Computed values

When the band of the O-H stretch of OH bonded to Ru and Si (one mode per cell) at the reacting site after the step O-Ru(C5H5)* + HCOOH → O-Ru(O2CH)* + CpH (earlier: RuCp2 binds at O-H and loses Cp as CpH) on (101) surface of α-cristobalite SiO2 with 4.9 Q³ silanols/nm² (slab model with a cell area of 1.6 nm²) is calculated with r2SCAN+rVV10 (remark: the product may have lower forms), the mean length of the stretching bonds is 0.964 Å and the Cartesian force constant between the bond's two atoms (along the bond) is 48.5 eV/Å².